At the r2SCAN level, Cu5AuAg2In6Sn2 in Fmm2 (+2.4% biaxial strain in the (010) plane, other dimensions held) shows a mean in-plane stress, positive in tension of 3.546 GPa.
At the HSE06 level, ZnLuAlTe4 in I-4 shows a formation energy of -0.8 eV/atom.